{"formula": "N₆S₂TeZr₆", "sg": "P3̄1m, no. 162", "xc": "mBEEF", "remark": "doubtful: it includes the strain energy of another functional's geometry", "energy of mixing from Zr2N2Te and Zr2N2S in the P-3m1 structure [meV/atom]": 41.88}
{"formula": "Zr6N6Te2S", "sg": "P-31m", "xc": "HSE06 hybrid DFT", "remark": "doubtful: the cell and its end members may not have kept one structure", "energy of mixing from Zr2N2Te and Zr2N2S in the P-3m1 structure [meV/atom]": 38.66}